compound, space group, system, method, remark, result
Ge3Se4O2, P1, "biaxially strained by +2.4% in the (010) plane, cell otherwise fixed", r²SCAN, -, mean distance to the closest neighbouring atom 2.049 Å; shortest Ge–neighbor distance in the first coordination shell 1.775 Å; d_max from Ge to its first coordination shell 1.789 Å
CdPb3SSeTe2, Cm, -, PBEsol, doubtful, average high-frequency dielectric constant 18.39; long-wavelength refractive index n_∞ averaged over polarisation directions 4.288
Hf2TaC3, P-3m1, -, WC, -, density of states N(E) averaged over approximately E_F ± 0.2 eV 0.235 states/eV per atom
TiNbCr4, F-43m, -, LDA, -, formation energy from the elements -0.09 eV/atom